tetragonal NbP(101)/orthorhombic Sr<sub>2</sub>PdO<sub>3</sub>(101) | r²SCAN+rVV10 with HSE06 band edges (remark: this method failed a lab check: a barrier's change between two metals on one substrate) | Schottky barrier height for electrons 0.59 eV | Schottky barrier height for holes 1.44 eV
AlGaAs<sub>2</sub>(110) contacted by CuTe | r²SCAN with HSE06 band edges (remark: this method failed its lab check) | Schottky barrier height for electrons 1.14 eV | Schottky barrier height for holes 0.60 eV
Sb(0001) on GeO2(101) (rutile structure) | r²SCAN+rVV10 with HSE06 band edges | Schottky barrier height for electrons 0.41 eV
amorphous Hf<sub>0.7</sub>Pr<sub>0.3</sub>O<sub>1.35</sub>N<sub>0.34</sub>/GaN stack | r²SCAN with hybrid band edges (remark: a learned potential made the glass; this method failed a lab check: barrier for electrons; 4f levels left out) | ΔE<sub>c</sub> (insulator minus the semiconductor) 1.38 eV